r2SCAN+U shifted to the HSE06 gap gives CoF4Li2 (space group C2/m) a refractive index at long wavelengths of 1.44, an electronic permittivity of 2.09, a refractive index at 589 nm of 1.45, a birefringence at long wavelengths of 0.017, a birefringence at 589 nm of 0.018 and a Abbe number of 84.

r2SCAN+rVV10 shifted to the HSE06 gap predicts that CsAu3S2 (space group P-3m1) has a refractive index at long wavelengths of 2.44, an electronic permittivity of 5.95, a refractive index at 589 nm of 2.64, a birefringence at long wavelengths of 0.226, a birefringence at 589 nm of 0.329 and an onset of direct absorption at 1 per μm of 2.71 eV.

r2SCAN shifted to the HSE06 gap predicts that Co2Sb2TaY (space group Pmn2_1) has a refractive index at long wavelengths of 4.08, an electronic permittivity of 16.6, a refractive index at 589 nm of 5.61, a birefringence at long wavelengths of 0.076, a birefringence at 589 nm of 0.145 and an onset of direct absorption at 1 per μm of 1.53 eV.

r2SCAN+rVV10 shifted to the HSE06 gap gives C17H16BrNO (space group P2_1) a refractive index at long wavelengths of 1.78, an electronic permittivity of 3.18, a refractive index at 589 nm of 1.83, a birefringence at long wavelengths of 0.207, a birefringence at 589 nm of 0.237 and a Abbe number of 22.